Calculated properties

Task: estimate the DFT (r2SCAN) result for Cu₃Ca₂Ra₂Tl₂O₁₀ in No. 44.
Answer: enthalpy of formation -1.7 eV per atom

Task: estimate the r²SCAN+U result for Fe₃La₂SrO₉ in No. 14.
Answer: enthalpy of formation -2.6 eV per atom

Task: estimate the r²SCAN+rVV10 result for AgYBaS₃ in No. 11.
Answer: enthalpy of formation -1.9 eV per atom

Q: What does r²SCAN+rVV10 give for Al₂ZnSe₄ in No. 6?
A: The enthalpy of formation is -0.9 eV per atom.

Q: What does DFT (r2SCAN) give for HfTiMoCu in F-43m?
A: The enthalpy of formation is -0.1 eV per atom.

Task: estimate the DFT (r2SCAN) result for BaLaAu2Zn2 in P-3m1.
Answer: enthalpy of formation -0.7 eV per atom

Task: estimate the DFT (r2SCAN) result for AuPtRhSc in No. 47.
Answer: enthalpy of formation -0.8 eV per atom

Task: estimate the DFT (r2SCAN) result for GdI₃O₉ in No. 14.
Answer: enthalpy of formation -1.0 eV per atom
As measured, GdI3O9 (phase not stated) has a formation enthalpy of -327 kcal/mol (298 K).

Task: estimate the DFT (r2SCAN) result for Zr3TiMn8 in P1.
Answer: enthalpy of formation -0.1 eV per atom

Q: What does DFT (r2SCAN) give for TlAuLi₂ in No. 216?
A: The enthalpy of formation is -0.4 eV per atom.

Task: estimate the r²SCAN+rVV10 result for SnBiS₂Cl in No. 12.
Answer: enthalpy of formation -0.6 eV per atom

Q: What does r²SCAN+rVV10 give for Sn₄SbSe₃ in No. 139?
A: The enthalpy of formation is -0.3 eV per atom.